Simulation summary

With LAK, we obtain for Ag2CdSnS2Se2 (Aem2) (remark: doubtful: it includes the strain energy of another functional's geometry) an energy relative to the ordered Fmm2 structure of 96.17 meV/atom.
With DFT-HSE06, we obtain for monoclinic Ag2CdSiSe2Te2 (#7) an energy relative to the ordered Fmm2 structure of -7.094 meV/atom.
With DFT-PBEsol, we obtain for monoclinic Li2CdGeSe2Te2 (#5) an energy relative to the ordered Fmm2 structure of -8.679 meV/atom.
Calculations on orthorhombic Ag3ZrSe4 (#38) with PET-OMat-S (machine-learned potential) yield an energy relative to the ordered Fmm2 structure of 27.74 meV/atom.
Calculations on Hf4Ni4BiSb3 (P21/m) with SevenNet-l3i5 (machine-learned potential) (remark: doubtful: it includes the strain energy of another functional's geometry) yield an energy relative to the ordered Fmm2 structure of -1.251 meV/atom.
Calculations on orthorhombic Ag2GeSiTe4 (#39) with DFT-PBEsol yield an energy relative to the ordered Fmm2 structure of 38.76 meV/atom.
Calculations on triclinic Ag2HgGeSe2Te2 (#1) with DFT (LDA) (remark: doubtful: it includes the strain energy of another functional's geometry) yield an energy relative to the ordered Fmm2 structure of 43.81 meV/atom.
With HSEsol, we obtain for orthorhombic Cd2Zn2SeTe3 (#25) (remark: doubtful: it includes the strain energy of another functional's geometry) an energy relative to the ordered Fmm2 structure of 2.882 meV/atom.
With DFT-r2SCAN, we obtain for Ag2HgGeO4 (Aem2) an energy relative to the ordered Fmm2 structure of 1.374 meV/atom.
With DFT-r2SCAN, we obtain for orthorhombic Na4C4P3N (#42) (C2-type ordering) an energy relative to the ordered Fmm2 structure of -2.466 meV/atom.
Calculations on orthorhombic Cu2HgSiSe2Te2 (#40) with PBEsol+D3 (remark: doubtful: it includes the strain energy of another functional's geometry) yield an energy relative to the ordered Fmm2 structure of 32.62 meV/atom.
Calculations on orthorhombic Ir4CuNi3 (#38) with TM (remark: doubtful: it includes the strain energy of another functional's geometry) yield an energy relative to the ordered Fmm2 structure of -1.134 meV/atom.
With r2SCAN+D3(BJ), we obtain for monoclinic ScMo2AlIn3 (#8) (remark: doubtful: it includes the strain energy of another functional's geometry) an energy relative to the ordered Fmm2 structure of 2.356 meV/atom.
With DFT-HSE06, we obtain for orthorhombic Rh2CuNiAl2 (#63) (remark: doubtful: it includes the strain energy of another functional's geometry) an energy relative to the ordered Fmm2 structure of -9.045 meV/atom.
With r2SCAN+SOC, we obtain for orthorhombic CuAu3Ag2In4Sn2 (#25) (remark: doubtful: it includes the strain energy of another functional's geometry) an energy relative to the ordered Fmm2 structure of 2.712 meV/atom.
Calculations on orthorhombic Cu2HgSnS2Se2 (#40) with DFT-HSE06 (remark: doubtful: it includes the strain energy of another functional's geometry) yield an energy relative to the ordered Fmm2 structure of 21.71 meV/atom.
Calculations on Zr4N4AtI3 (Amm2) with r2SCAN+D3(BJ) yield an energy relative to the ordered Fmm2 structure of 0.478 meV/atom.
With RPA@r2SCAN, we obtain for monoclinic Cr3FeCo4 (#10) an energy relative to the ordered Fmm2 structure of 6.021 meV/atom.
Calculations on Cs2SnBrCl3I2 (Amm2) with DFT (LDA) (remark: doubtful: it includes the strain energy of another functional's geometry) yield an energy relative to the ordered Fmm2 structure of 9.227 meV/atom.